Simulation summary

At the r2SCAN level, TiIr4Al3 in I4/mmm shows a bulk modulus of 249 GPa.
According to r2SCAN, the 99Ru Mössbauer spectrum of Ta2Ru3In in P4/mmm, No. 123 has a mean isomer shift against Ru metal of -0.25 mm/s.
At the r2SCAN level, Sr2ZnCoO2S2 in P3m1 shows a bulk over shear modulus of 2.07, a longitudinal sound speed of 5.16 km/s, a transverse sound speed of 2.80 km/s, a mean sound speed of 3.12 km/s, a Debye temperature of 349 K and a minimum lattice thermal conductivity of 0.85 W/(m K).
At the r2SCAN level, Hf4FeRu3 in Pmmm, No. 47 shows a states at the Fermi level per eV per atom of its element (Hf 5d) of 0.19, a states at the Fermi level per eV per atom of its element (Fe 3d) of 0.26 and a states at the Fermi level per eV per atom of its element (Ru 4d) of 0.12.
According to r2SCAN, Zr2Ni9Ga in P4/mmm has an interband ε2 (0.5 eV) of 28, an interband ε2 (0.75 eV) of 26, an interband ε2 (1 eV) of 38, an interband ε2 (1.25 eV) of 46, an interband ε2 (1.5 eV) of 53 and an interband ε2 (2 eV) of 33.
At the r2SCAN level, Ca2Pd2In in C2/c, No. 15 shows a resistivity times mean free path along worst axis of 42.6 ×10⁻¹⁶ Ω m².
According to r2SCAN+rVV10, Sr2Ge2Se5 in P21/c, No. 14 has a mean Bader charge (Sr) of 1.54 e, a mean Bader charge (Ge) of 0.79 e and a mean Bader charge (Se) of -0.93 e.
According to r2SCAN+rVV10, RbLu5Te8 in C2/m, No. 12 has a mean Bader charge (Rb) of 0.85 e, a mean Bader charge (Lu) of 1.80 e and a mean Bader charge (Te) of -1.23 e.